We ran r²SCAN+rVV10 on an orthorhombic SrSn (010)/tetragonal CdSiAs₂ (110) stack and found that its shortest distance across the interface is 2.93 Å and its interfacial dipole shift is -2.83 eV.
When a tetragonal Sn (110)/orthorhombic Cu₂MgSiS₄ (010) stack is calculated with r²SCAN+rVV10, the shortest distance across the interface is 2.62 Å and the interfacial dipole shift is -0.164 eV.
When a tetragonal FePt (001)/orthorhombic Ba₃GeO (010) stack is calculated with r²SCAN+rVV10, the shortest distance across the interface is 3.10 Å and the interfacial dipole shift is 3.06 eV.
We ran r²SCAN+rVV10 on a cubic Al (100)/tetragonal Ba₂CaWO₆ (110) stack and found that its shortest distance across the interface is 1.73 Å and its interfacial dipole shift is 2.67 eV.
When I4/m Nb5Se4(100) on F-43m ZnSe(110) is calculated with r²SCAN+rVV10, the shortest distance across the interface is 2.61 Å and the interfacial dipole shift is -0.203 eV.
When a cubic ScPd₃ (110)/cubic ThO₂ (110) stack is calculated with r²SCAN+rVV10, the shortest distance across the interface is 2.18 Å and the interfacial dipole shift is 2.25 eV.
We ran r²SCAN+rVV10 on a cubic TiN (100)/cubic HfPdSn (100) stack and found that its shortest distance across the interface is 2.08 Å and its interfacial dipole shift is -1.38 eV.
When a hexagonal Ti₂InN (0001)/cubic C (111) stack is calculated with r²SCAN+rVV10, the shortest distance across the interface is 2.07 Å.
When a hexagonal MoC (112̄0)/rhombohedral CaPtF₆ (011̄2) stack is calculated with r²SCAN+rVV10, the shortest distance across the interface is 2.03 Å and the interfacial dipole shift is -1.52 eV.
We ran r²SCAN+rVV10 on a cubic NiAl (110)/trigonal BaMg₂P₂ (101̄1) stack and found that its shortest distance across the interface is 2.43 Å and its interfacial dipole shift is 2.37 eV.
We ran r²SCAN+rVV10 on Fm-3m TaC(100) on Ia-3 Lu2O3(100) and found that its shortest distance across the interface is 1.91 Å and its interfacial dipole shift is -0.186 eV.
When a monoclinic Ni₃Sn₄ (100)/tetragonal AgGaS₂ (110) stack is calculated with r²SCAN+rVV10, the shortest distance across the interface is 2.10 Å and the interfacial dipole shift is -1.14 eV.